Computed values

NaCu2O4 in P2/c was studied in r2SCAN, where its bulk modulus equals 64 GPa.
Within r²SCAN+rVV10, Ti3Ge7TcSiF32 in Cm (remark: the magnetic order is undecided) is found to have a largest atomic moment of 3.57 μB, a magnetisation of 0.09 T and a lead of parallel spins over the best other order of 0.0 meV per magnetic atom.
Mg2Zr6N9 in Cmc21 was studied in r2SCAN, where its density equals 5.94 g/cm³, its energy above competing phases equals 17 meV/atom, its cohesive energy equals 6.46 eV/atom and its states at Fermi level equals 0.10 per eV per atom.
Within r2SCAN, Lu2Hf2O7 in C2/m is found to have a bulk modulus of 119 GPa.
Within r²SCAN+rVV10, La3Bi2Se3 in I4/mmm is found to have a calculated band gap of 0.0 eV.
RbTlCa2Re2O10 in P4/nmm was studied in r2SCAN, where its density equals 4.97 g/cm³, its energy above competing phases equals 10 meV/atom and its cohesive energy equals 5.37 eV/atom.
Within r2SCAN, MgSiP2 in P41212 is found to have a net moment of 0.0 μB per atom.
TlLu7Ge4O20 in P1 was studied in r2SCAN, where its shear modulus equals 48 GPa and its Young's modulus equals 125 GPa.
SrPbAl4O2(BO3)4 in R-3 was studied in r2SCAN, where its volume equals 14 Å³ per atom.
Within r²SCAN+U+rVV10, MnSi2O6 in P-1 is found to have a bulk modulus of 51 GPa.
Within r2SCAN, KLiLa4Ge2Te3 in P3m1 is found to have an energy of formation of -1.4 eV per atom.
Tm3AlO6 in P21/c was studied in r2SCAN, where its density equals 9.08 g/cm³ and its energy above competing phases equals 98 meV/atom.